Computed values

CaMn2As2 in P-3m1, at 600 K; r2SCAN; cubic forces at classical thermal displacements percent of harmonic 29; four phonon percent of heat carrying phonons scattering 12; tunnelling percent of conductivity 4